DFT results

We ran r²SCAN+U on cryolite-type Na3CuF6 and found that its bulk modulus B is 55 GPa.

When the MnIr5(010) surface (C2/m) is calculated with DFT (r2SCAN), the surface formation energy is 2.76 J m-2.

We ran DFT (r2SCAN) on ZrIrSi (Pnma) and found that its cell volume per atom is 16.0 Å³/atom.

We ran r²SCAN+U on quadruple perovskite SrCu3Sn4O12 and found that its bulk modulus B is 199 GPa.